{"compound": "CoSi2", "system": "B step (close-packed, with a triangular microfacet) on the (111) surface, fluorite structure, unreconstructed, terrace ending in a whole Si-Co-Si layer, one layer high, from the vicinal (331) surface with terraces 7.6 Å wide, third lowest-energy edge termination in PBEsol at midway chemical potentials, whose least coordinated atom is Co with 4 neighbours, with 1 fewer Si atom per period than the crystal and its terraces would have, for the Si atom with 6 neighbours within 2.76 Å", "method": "GGA-PBEsol", "displacement u⊥ from the bulk lattice site (normal to the vicinal plane, positive outwards) [Å]": -0.11, "mean bond-length relaxation (d − d_bulk)/d_bulk [%]": -0.7}
{"compound": "Al3Sc", "system": "open [11-2] step on the (111) surface, L12 structure, unreconstructed, one layer high, from the vicinal (132) surface with terraces 5.8 Å wide, lowest-energy edge termination in PBEsol at midway chemical potentials, whose least coordinated atom is Sc with 6 neighbours, with 0.33 more Sc atoms per period than the crystal and its terraces would have, mean over the Al atoms with 8 neighbours within 3.46 Å", "method": "GGA-PBEsol", "displacement u⊥ from the bulk lattice site (normal to the vicinal plane, positive outwards) [Å]": 0.06, "mean bond-length relaxation (d − d_bulk)/d_bulk [%]": -0.1}
{"compound": "Mo(310) surface", "space_group": "Im-3m", "system": "slab thickness 15.9 Å, relaxed 1×1 surface cell, interlayer spacing at the cut 1.00 Å, Mo at a depth of 0.79 Å from the outermost atom", "method": "r²SCAN", "remark": "r2SCAN probably overstates the clean faces' magnetism", "outward displacement from the ideal bulk position [Å]": -0.01, "lateral atomic relaxation from the bulk-truncated position [Å]": 0.06, "net Bader charge [e]": 0.01, "minimum Mo-Mo distance [Å]": 2.546}
{"compound": "Ir", "space_group": "Fm-3m", "system": "B-steps, running along a close-packed direction with triangular microfacets, on the (111) surface, unreconstructed monolayer-high step modeled by a (221) vicinal slab with 7.8 Å terraces, at the Ir site having 7 neighbors within a radius of 3.25 Å", "method": "GGA-PBEsol", "displacement u⊥ from the bulk lattice site (normal to the vicinal plane, positive outwards) [Å]": -0.14, "mean bond-length relaxation (d − d_bulk)/d_bulk [%]": -2.4, "occupied d-band center relative to the Fermi level [eV]": -2.92}
{"compound": "Cu", "space_group": "Fm-3m", "system": "[011] step on the (100) surface, unreconstructed monolayer-high step modeled by a (3 -1 1) vicinal slab with 3.8 Å terraces, at the Cu site having 10 neighbors within a radius of 3.03 Å", "method": "GGA-PBEsol", "displacement u⊥ from the bulk lattice site (normal to the vicinal plane, positive outwards) [Å]": 0.04, "mean bond-length relaxation (d − d_bulk)/d_bulk [%]": -0.3, "occupied d-band center relative to the Fermi level [eV]": -2.68}
{"compound": "MoSi2", "system": "[1-11] step on the (110) surface, C11b structure, unreconstructed, one layer high, from the vicinal (4 3 -1) surface with terraces 13.7 Å wide, third lowest-energy edge termination in PBEsol at midway chemical potentials, whose least coordinated atom is Mo with 5 neighbours, with 1 fewer Si atom per period than the crystal and its terraces would have, for the Si atom with 9 neighbours within 3.13 Å", "method": "GGA-PBEsol", "displacement u⊥ from the bulk lattice site (normal to the vicinal plane, positive outwards) [Å]": 0.08, "mean bond-length relaxation (d − d_bulk)/d_bulk [%]": 0.0}
{"compound": "RuAl(111) surface", "space_group": "Pm-3m", "system": "relaxed 1×1 slab, t = 15.5 Å, layer spacing d = 0.86 Å at the cut, as-cleaved Ru/Al surfaces, uppermost Al on the Al surface", "method": "r²SCAN", "remark": "r2SCAN probably overstates the clean faces' magnetism", "outward displacement from the ideal bulk position [Å]": -0.17, "lateral atomic relaxation from the bulk-truncated position [Å]": 0.00, "net Bader charge [e]": 1.41, "d_min(Al-Ru) [Å]": 2.439, "atomic magnetic moment [Bohr magnetons]": 0.00}
{"compound": "NiAl", "space_group": "Pm-3m", "system": "[1-10] step on the (110) surface, unreconstructed single-layer step, vicinal (5 5 -1) surface, terrace width 14.3 Å, second most stable edge termination in PBEsol at mid-range chemical potentials, lowest-coordinated atom Ni (CN 7), deficit of 0.5 Al atoms per period relative to bulk and terraces, averaged over Ni atoms with CN 10 (cutoff 2.98 Å)", "method": "GGA-PBEsol", "displacement u⊥ from the bulk lattice site (normal to the vicinal plane, positive outwards) [Å]": -0.12, "mean bond-length relaxation (d − d_bulk)/d_bulk [%]": -1.6, "occupied d-band center relative to the Fermi level [eV]": -1.97}
{"compound": "InAs(110) surface", "space_group": "F-43m", "system": "19.4 Å slab model cleaved across an interlayer gap of 2.16 Å, relaxed with (1×1) periodicity, each face ending in In and As, In atom 0.73 Å deeper than the atom nearest the vacuum", "method": "r²SCAN", "outward displacement from the ideal bulk position [Å]": -0.48, "lateral atomic relaxation from the bulk-truncated position [Å]": 0.43, "net Bader charge [e]": 0.73, "d_min(In-As) [Å]": 2.613}
{"compound": "BaF2(110) surface", "space_group": "Fm-3m", "system": "CaF2-type, Ba site 2.06 Å beneath the outermost atom of a 15.3 Å slab, each surface terminated by Ba and F, cut across a 2.19 Å interplanar gap, relaxed in a 1×1 surface unit cell", "method": "r²SCAN", "outward displacement from the ideal bulk position [Å]": 0.07, "lateral atomic relaxation from the bulk-truncated position [Å]": 0.00, "net Bader charge [e]": 1.72, "d_min(Ba-F) [Å]": 2.64}
{"compound": "TaN(11-22) surface", "space_group": "P-6m2", "system": "WC-type, 15.4 Å thick slab, relaxed (1×1) surface cell, cleaved between atomic layers 1.03 Å apart, both faces terminated by Ta and N, N atom 1.10 Å below the topmost atom", "method": "r²SCAN", "outward displacement from the ideal bulk position [Å]": -0.10, "lateral atomic relaxation from the bulk-truncated position [Å]": 0.04, "net Bader charge [e]": -1.62, "d_min(N-Ta) [Å]": 2.134}
{"compound": "SrTiO3", "space_group": "Pm-3m", "system": "(100) surface, cubic perovskite structure, 15.6 Å slab, relaxed in the 1×1 cell, cut between atomic planes 1.95 Å apart, with Sr and O outermost on one side and Ti and O on the other, on the side cut with Sr and O outermost, for the Sr atom 0.20 Å below the outermost atom", "method": "r²SCAN", "remark": "in r2SCAN the structure is unstable, or nearly so, even before it's strained; may depend on the slab's thickness", "outward displacement from the ideal bulk position [Å]": -0.20, "lateral atomic relaxation from the bulk-truncated position [Å]": 0.00, "net Bader charge [e]": 1.61, "d_min(Sr-O) [Å]": 2.622}